First-principles data

We ran r2SCAN-D4//ωB97X-D3(BJ) on the gas-phase dissociative ionization e⁻ + BrF4 → BrF3⁺ + F + 2 e⁻ (remark: not checked against measurements) and found that its thermochemical threshold energy at 0 K is 13.32 eV.

We ran B2GP-PLYP-D3(BJ)//ωB97X-D3(BJ) on the gas-phase dissociative electron attachment e⁻ + SiH3(hmds) → SiH2(hmds)⁻ + H (hmds: bis(trimethylsilyl)amido) (remark: not checked against measurements) and found that its thermochemical threshold energy at 0 K is 2.45 eV.

When interstitial F at the threading mixed (a+c) dislocation in gallium nitride [P63mc] (1/3⟨11-23⟩ dislocation on (1-100), line parallel to [0001], energetically preferred core among those found, defect–defect distance along the line 10.4 Å) is calculated with DFT (r2SCAN), the distance from F to its nearest atom (at the core, charge 0) is 1.86 Å, the Löwdin charge of F (at the core, charge 0) is -0.42 e, the Hirshfeld moment of F (at the core, charge 0) is 0.03 μB, the distance of its best site from the core's centre (charge 0) is 3.2 Å and the excess Voronoi volume of its best site in the clean core (charge 0) is 10.0 %.

When LiAg2Al [Fm-3m] is calculated with DFT (r2SCAN) (remark: not checked against measurements), the Fermi surface area summed over both spins is 34.9 Å⁻², the mean Fermi velocity is 13.1 ×10⁵ m/s and the density of states at the Fermi level is 0.260 states/(eV atom).

When an adlayer of Cp on Si-terminated IrSi(011) (axes b < a < c) (1.57 nm² cell) is calculated with rev-vdW-DF2 (remark: not checked against measurements; at best metastable in rev-vdW-DF2; a forced packing, past saturation), the mean formation energy per adsorbate (5.7 per nm², against CH4(g) and H2(g)) is 6.15 eV.

When a Ti atom occupying an In lattice site in indium gallium zinc oxide [R3m] is calculated with DD-RSH-CAM (remark: less sure for a partly filled d or f shell; the host's gap may be too wide; this method missed its lab check), the transition level above valence band (+1/0) is 3.87 eV and the transition level below conduction band (+1/0) is 0.60 eV.

When tetrakis(dimethylamido)hafnium adsorbed on a full inhibitor layer of hexamethyldisilazane (bound by SiMe3(NHSiMe3) + H* → SiC3H9* + SiC3H11N; 2.5 per nm²) on amorphous HfO2 with 6.7 OH per nm² (1.19 nm² cell) is calculated with transition-state theory on optB88-vdW//r2SCAN+rVV10 (remark: not checked against measurements; one patch of a glass that a learned potential made; with estimated vibrations), the Arrhenius activation energy of molecular desorption (250 °C) is 0.96 eV, the log10 of the rate constant of molecular desorption in s⁻¹ (150 °C) is 7.6, the log10 of the rate constant of molecular desorption in s⁻¹ (250 °C) is 9.8 and the log10 of the rate constant of molecular desorption in s⁻¹ (350 °C) is 11.3.

We ran CCSD(T)//ωB97X-D3(BJ) on the gas-phase dissociative ionization e⁻ + Zr(NMe2)(OH)2 → Zr(OH)2 + NMe2⁺ + 2 e⁻ (remark: not checked against measurements; a ground state's spin is unsure; the ion is taken intact, though it has a lower isomer) and found that its thermochemical threshold energy at 0 K is 13.12 eV.

We ran r2SCAN+rVV10 on zinc blende AlN with Zn on 25% of the cation sites and Zr on 25% of the cation sites (stress-free, one quasi-random Al24Zn12Zr12N48 cell) and found that its effective coordination number of N is 3.8 and its mean bond length of N is 1.966 Å.

We ran rev-vdW-DF2 on the reaction AlI3(g) + 1/4 [CuCl]4(g) → Cu(s) + AlClI2(g) + 1/2 I2(g) (remark: this method missed its lab check, putting depositions too far uphill) and found that its electronic reaction energy is -0.21 eV, its reaction free energy with each gas at 1 bar (200 °C) is -0.33 eV, its reaction free energy with each gas at 1 bar (300 °C) is -0.35 eV and its reaction free energy with each gas at 1 bar (400 °C) is -0.38 eV.

When Li interstitial in a-TiO2 (q = +1, midgap Fermi level, mean over the most stable site in each supercell) is calculated with HSE06 on r2SCAN geometries (remark: not checked against measurements; a learned potential made the glass), the solution energy (against a free Li atom) is -5.35 eV.

When a Zn atom (bonded to 4 O; 3.54 Å from the defect) at an O vacancy holding one H (charge +1; as H on metal; the missing O was bonded to 1 In, 1 Ga and 1 Zn; nearest metals Ga at 2.0 Å, Zn at 2.3 Å, In at 2.7 Å, Zn at 3.3 Å and Zn at 3.5 Å) in amorphous multicomponent oxide with In, Ga and Zn cations in a mole ratio of 1:3:6 is calculated with DFT (r2SCAN) (remark: such values missed their lab check; a learned potential made the glass; includes a lasting rearrangement of the glass), the quadrupole coupling C_Q of ⁶⁷Zn is 22.2 MHz and the field-gradient asymmetry η is 0.31.

We ran ωB97M-V/SMD//B3LYP-D4 on the aqueous oxidation of the Si-Si bond of SiH(OH)-SiH2 in the ring SiH(OH)(SiH2)3 (a cluster model of amorphous silicon) by HO2⁻ (microsolvated by 3 additional H2O, c(etchant) = 1 mol/L, oxidation in multiple steps) (remark: this method missed its lab check) and found that its Gibbs energy barrier at 25 °C (largest rise from the reactants or any minimum reached first) is 20.2 kJ/mol and its log10 of the Eyring rate per bond in s⁻¹ (25 °C, 1 mol/L of etchant) is 9.3.

We ran HSE06 on r2SCAN+rVV10 geometries on polar orthorhombic (Pca21) ZrO2 with Ca on 3.12% of the cation sites and compensating vacancies on 1.56% of the O sites (+1% biaxially strained (111) film, disorder represented by a single Zr31CaO63 SQS, concerted polarization flip via Pbcm as the oxygens pass between cations from one side of their plane to the other) (remark: not checked against measurements) and found that its switching barrier is 165.9 meV per formula unit.

We ran transition-state theory with Eckart tunneling on r2SCAN-D4//ωB97X-D3(BJ) on the gas-phase formation of WCl4I and HCl from WCl5 and HI by protonolysis (remark: the same calculation in ωB97M-V missed its lab check on rates; strong spin-orbit coupling is left out) and found that its log10 of the rate constant in cm³ molecule⁻¹ s⁻¹ (100 °C, high-pressure limit) is -14.5, its log10 of the rate constant in cm³ molecule⁻¹ s⁻¹ (200 °C, high-pressure limit) is -14.2, its log10 of the rate constant in cm³ molecule⁻¹ s⁻¹ (300 °C, high-pressure limit) is -14.0 and its log10 of the rate constant in cm³ molecule⁻¹ s⁻¹ (400 °C, high-pressure limit) is -13.8.

We ran rev-vdW-DF2//r2SCAN+rVV10 on NH3 on the fluorinated (111) surface of bixbyite In2O3 carrying 3.4 bridging F atoms per nm² (associative (non-dissociative) adsorption at 0.56 nm⁻²) (remark: not checked against measurements) and found that its adsorption energy (negative if bound) is -1.19 eV.

When Ge substituting for As at the (111) coherent twin boundary in gallium arsenide [F-43m] (rotational twin, -1 charge state, energy zero at its bulk site on the lower-energy side of the polar interface) is calculated with r2SCAN (VASP) (remark: not checked against measurements; uncertain by about 0.005 eV from the potential step across the fault), the site energy (1.2 Å from the fault's middle towards the cation face, in hexagonal stacking) is 0.015 eV, the site energy (2.1 Å from the fault's middle towards the anion face, in cubic stacking) is 0.009 eV, the site energy (4.5 Å from the fault's middle towards the cation face, in cubic stacking) is 0.000 eV and the site energy (5.3 Å from the fault's middle towards the anion face, in cubic stacking) is 0.000 eV.

When the gas-phase reaction MoEt5 → MoEt4 + Et is calculated with a collision-limit estimate on ωB97M-V//PBE0-D3(BJ) (remark: not checked against measurements), the log10 of an upper bound on the high-pressure rate constant in s⁻¹ (200 °C) is 8.8, the log10 of an upper bound on the high-pressure rate constant in s⁻¹ (300 °C) is 10.9 and the log10 of an upper bound on the high-pressure rate constant in s⁻¹ (400 °C) is 12.3.

When substitutional N on the O site in amorphous In-Zn-O (In:Zn = 5:1) (O site, originally CN = 3 with r(O–Zn) = 1.86, 1.98 Å and r(O–In) = 2.04 Å) is calculated with DD-PBE0 (remark: a learned potential made the glass; not checked against measurements, and a related check on crystals missed; a single hole may be bound too weakly; one site in one model), the transition level below conduction band (+1/0) is 0.66 eV, the transition level below conduction band (0/-1) is -0.12 eV, the transition level above valence band (+1/0) is 1.88 eV and the transition level above valence band (0/-1) is 2.66 eV.

When antipolar orthorhombic (Pbca) HfO2 with La on 3.12% of the cation sites and Ta on 3.12% of the cation sites (stress-free, one quasi-random Hf30LaTaO64 cell) is calculated with DFT (r2SCAN) (remark: not checked against measurements), the shortest edge of the pseudocubic cell is 5.025 Å, the middle edge of the pseudocubic cell is 5.079 Å and the longest edge of the pseudocubic cell is 5.240 Å.

We ran r2SCAN molecular dynamics on the recoil ejection of SiF from the surface of initially clean Si(100)-p(2×2) (asymmetric dimers) with 3.4 HF/nm² added (8.667 eV of recoil energy imparted along the outward normal to the entire SiF moiety, attached via 3 Si–Si bonds with its Si lying 1.51 Å beneath the topmost atom, 1.18 nm² simulation cell, 0 K, single run) and found that its force pulling the SiF back (at 100.3 fs) is 0.88 eV/Å, its force pulling the SiF back (at 127.3 fs) is 0.51 eV/Å and its force pulling the SiF back (at 158.8 fs) is 0.28 eV/Å.

We ran RPBE//rev-vdW-DF2 on the reaction 3/2 Mo(s) + O3(g) → 3/2 MoO2(s) (remark: not checked against measurements) and found that its electronic reaction energy is -9.26 eV, its reaction free energy with each gas at 1 bar (200 °C) is -8.18 eV, its reaction free energy with each gas at 1 bar (300 °C) is -7.97 eV and its reaction free energy with each gas at 1 bar (400 °C) is -7.76 eV.

When CsCl-type TiFe (crystal structure from r2SCAN) is calculated with HSE06 + Boltzmann transport with a constant mean free path (remark: the same calculation in r2SCAN missed its lab check), the ordinary weak-field Hall coefficient at 295 K (negative if electron-like) is 4.41 ×10⁻¹⁰ m³/C.

We ran PBE0-D3(BJ)//ωB97X-D3(BJ) on the gas-phase dissociative electron attachment e⁻ + C2H5Br → CH2Br + CH3⁻ (parent molecule: bromoethane) (remark: not checked against measurements) and found that its thermochemical threshold energy at 0 K is 3.80 eV.

When an O atom (bonded to 4 In; to 3 In without the defect; 2.42 Å from the defect) at interstitial H (charge -1; as H on metal; nearest metals In at 1.8 Å, In at 2.0 Å, In at 2.4 Å, In at 3.2 Å and In at 3.6 Å) in amorphous multicomponent oxide with In, Ga and Zn cations in a mole ratio of 4:1:1 is calculated with LAK on r2SCAN geometries (remark: such values missed their lab check; a learned potential made the glass; the structure isn't a minimum in HSE06; usually not the lowest form at this charge; includes a lasting rearrangement of the glass), the quadrupole coupling C_Q of ¹⁷O is 2.62 MHz.

When Hf0.5Zr0.5O2:Ge (6.25 cat%) in the monoclinic P21/c phase (film constrained in plane to the (001) net of the polar phase, biaxially strained by +2%, own lowest-energy orientation, alloy modeled by one Hf15Zr15Ge2O64 SQS) is calculated with HSE06 on r2SCAN+rVV10 geometries (remark: not checked against measurements), the energy relative to the polar Pca21 film is -81.8 meV per formula unit.

When gaseous CH2FCN (name: fluoroacetonitrile) is calculated with ωB97M-V without VV10//ωB97X-D3(BJ), the dipole moment is 3.29 D and the mean static electronic polarizability is 4.52 Å³.

When a Ti atom (bonded to 5 N at 1.96 to 2.13 Å and 1 O at 2.24 Å; bonded to the added O; 2.0 Å into the electrode from the electrode's outer plane) at O on N's site (4.3 Å into the electrode from the electrode's outer plane) in a stack of amorphous HfO2 between TiN(001) electrodes with 5.2 more O per nm² is calculated with r2SCAN ΔSCF (remark: atoms' shifts narrowly missed their lab check; one small model of the interface; the stack has a lower, rebuilt form), the core-level Ti 2p binding-energy shift (relative to the same atom without the defect) is 0.16 eV.

When the gas-phase reaction HfCpCl3 + SiH(NH2)3 → HfHCl3 + Si(NH2)3(cyclo[CHCHCHCHCH]) (second reactant: a molecular model of a hydride on nitride; surface modeled: silicon nitride) is calculated with ωB97X-D3(BJ), the Hf-C distance (reacting bond in the first reactant) is 2.47 Å, the Hf-C Mayer bond order (reacting bond in the first reactant) is 1.82, the Hirshfeld charge on the Hf in the first reactant is 0.56 e, the Si-H distance (reacting bond in the second reactant) is 1.49 Å, the Si-H Mayer bond order (reacting bond in the second reactant) is 0.95 and the Hirshfeld charge on the Si in the second reactant is 0.42 e.

We ran r2SCAN+rVV10 on a freestanding Hf0.5Zr0.5O2 membrane with (112) faces and 8 cation layers, derived from the tetragonal P42/nmc polymorph (indexed with a = 3.6 Å, b = 3.6 Å, c = 5.2 Å, alternating Hf/Zr layers, coverage of 1 H2O per 37 Å² surface cell on each side) (remark: this method missed its lab check; it may have no barrier to the lower form; only metastable) and found that its surface energy (mean of both faces, relative to the crystal and free H2O at 0 K) is 0.90 J/m2.

When the reaction MoCp2H2 → MoH2(C5H5)* + C5H5* (MoCp2H2 = bis(cyclopentadienyl)dihydridomolybdenum) at a full inhibitor layer of aniline (bound by aniline → C6H6N* + ½ H2; 4.5 per nm²) on bare TiN(100) surface (1.78 nm² supercell, gas pressure 10 Pa) is calculated with transition-state theory on rev-vdW-DF2//r2SCAN+rVV10 (remark: not checked against measurements; from a constrained structure, not a true saddle; the inhibitors move aside, over an unknown barrier; with estimated vibrations), the log10 of the reaction probability per collision (250 °C) is -45.5.

We ran harmonic transition-state theory on rev-vdW-DF2 on the reaction cyclo[C(CH3)CH2CH2CHCH]* → MeCpH* + H* on Ir(111) (MeCpH: 1-methylcyclopentadiene) (remark: this method missed its lab check on barriers) and found that its log10 of the forward rate constant in s⁻¹ (200 °C) is 10.8, its log10 of the forward rate constant in s⁻¹ (300 °C) is 11.1, its log10 of the forward rate constant in s⁻¹ (400 °C) is 11.4 and its log10 of the backward rate constant in s⁻¹ (300 °C, per site at unit coverages) is 5.7.